DFT results

Sn7SBr12 in R-3, 119Sn Mössbauer spectrum by r2SCAN+rVV10 => mean isomer shift δ with respect to CaSnO3 or SnO2 4.14 mm/s
LaPd2Sn2 in P2_1/m, 119Sn Mössbauer spectrum by DFT (r2SCAN) => mean isomer shift δ with respect to CaSnO3 or SnO2 1.75 mm/s
FePd15Sn4 in P4/mmm, 119Sn Mössbauer spectrum by DFT (r2SCAN) => mean isomer shift δ with respect to CaSnO3 or SnO2 1.69 mm/s
La3AgSn3 in C2/m, 119Sn Mössbauer spectrum by DFT (r2SCAN) => mean isomer shift δ with respect to CaSnO3 or SnO2 1.91 mm/s
Ba2NiRh3Sn4 in P-4m2, 119Sn Mössbauer spectrum by DFT (r2SCAN) => mean isomer shift δ with respect to CaSnO3 or SnO2 1.84 mm/s
Sr2Rh4PdSn3 in P-4m2, 119Sn Mössbauer spectrum by DFT (r2SCAN) => mean isomer shift δ with respect to CaSnO3 or SnO2 1.75 mm/s
PdAu2Sn6 in C2/m, 119Sn Mössbauer spectrum by DFT (r2SCAN) => mean isomer shift δ with respect to CaSnO3 or SnO2 2.35 mm/s
PbSn5Cl12 in C2/m, 119Sn Mössbauer spectrum by r2SCAN+rVV10 => mean isomer shift δ with respect to CaSnO3 or SnO2 4.41 mm/s
Ba2Cu3GaSn4 in P-4m2, 119Sn Mössbauer spectrum by DFT (r2SCAN) => mean isomer shift δ with respect to CaSnO3 or SnO2 2.01 mm/s
La2Ir3AgSn4 in P-4m2, 119Sn Mössbauer spectrum by DFT (r2SCAN) => mean isomer shift δ with respect to CaSnO3 or SnO2 1.59 mm/s
YNbPt2Sn2 in Pmn2_1, 119Sn Mössbauer spectrum by DFT (r2SCAN) => mean isomer shift δ with respect to CaSnO3 or SnO2 1.56 mm/s
La2Au4GaSn3 in P-4m2, 119Sn Mössbauer spectrum by DFT (r2SCAN) => mean isomer shift δ with respect to CaSnO3 or SnO2 1.75 mm/s
La4NiSn3 in Pmm2, 119Sn Mössbauer spectrum by DFT (r2SCAN) => mean isomer shift δ with respect to CaSnO3 or SnO2 1.92 mm/s
Sr2Pt3GaSn4 in P-4m2, 119Sn Mössbauer spectrum by DFT (r2SCAN) => mean isomer shift δ with respect to CaSnO3 or SnO2 1.74 mm/s
La4RhSn8 in Pmm2, 119Sn Mössbauer spectrum by DFT (r2SCAN) => mean isomer shift δ with respect to CaSnO3 or SnO2 2.12 mm/s
CaSn3Te4 in I4/mmm, 119Sn Mössbauer spectrum by r2SCAN+rVV10 => mean isomer shift δ with respect to CaSnO3 or SnO2 3.56 mm/s
CaAu8Sn3 in R3m, 119Sn Mössbauer spectrum by DFT (r2SCAN) => mean isomer shift δ with respect to CaSnO3 or SnO2 2.86 mm/s
Eu3Pd2Sn2 in Pbcm, 119Sn Mössbauer spectrum by DFT (r2SCAN) => mean isomer shift δ with respect to CaSnO3 or SnO2 1.78 mm/s
Sn3SbF9 in Pbcm, 119Sn Mössbauer spectrum by DFT (r2SCAN) => mean isomer shift δ with respect to CaSnO3 or SnO2 3.53 mm/s
Rh2PdSn4 in C2/m, 119Sn Mössbauer spectrum by DFT (r2SCAN) => mean isomer shift δ with respect to CaSnO3 or SnO2 1.99 mm/s
Sn3Te in P4/mmm, 119Sn Mössbauer spectrum by r2SCAN+rVV10 => mean isomer shift δ with respect to CaSnO3 or SnO2 2.65 mm/s
NdMn6Sn6 in Immm, 119Sn Mössbauer spectrum by DFT (r2SCAN) => mean isomer shift δ with respect to CaSnO3 or SnO2 1.94 mm/s
Mg2In12Sn5 in C2/m, 119Sn Mössbauer spectrum by DFT (r2SCAN) => mean isomer shift δ with respect to CaSnO3 or SnO2 2.61 mm/s
Ca2ZnSn3 in P63/mmc, 119Sn Mössbauer spectrum by DFT (r2SCAN) => mean isomer shift δ with respect to CaSnO3 or SnO2 1.99 mm/s
Sn3BrF5 in P21/c, 119Sn Mössbauer spectrum by DFT (r2SCAN) => mean isomer shift δ with respect to CaSnO3 or SnO2 3.76 mm/s
SrPdAuSn2 in P4/nmm, 119Sn Mössbauer spectrum by DFT (r2SCAN) => mean isomer shift δ with respect to CaSnO3 or SnO2 1.90 mm/s
BaPdZnSn2 in P4/nmm, 119Sn Mössbauer spectrum by DFT (r2SCAN) => mean isomer shift δ with respect to CaSnO3 or SnO2 1.98 mm/s
SrPd5Sn3 in Cmcm, 119Sn Mössbauer spectrum by DFT (r2SCAN) => mean isomer shift δ with respect to CaSnO3 or SnO2 1.75 mm/s
AgSn2Se3S in R-3m, 119Sn Mössbauer spectrum by r2SCAN+rVV10 => mean isomer shift δ with respect to CaSnO3 or SnO2 2.12 mm/s
Ba3Pt2Sn7 in Cmmm, 119Sn Mössbauer spectrum by DFT (r2SCAN) => mean isomer shift δ with respect to CaSnO3 or SnO2 2.25 mm/s
MgSn3Se4 in R-3m, 119Sn Mössbauer spectrum by r2SCAN+rVV10 => mean isomer shift δ with respect to CaSnO3 or SnO2 3.80 mm/s
Ta2Nb10InSn3 in Pmmm, 119Sn Mössbauer spectrum by DFT (r2SCAN) => mean isomer shift δ with respect to CaSnO3 or SnO2 1.37 mm/s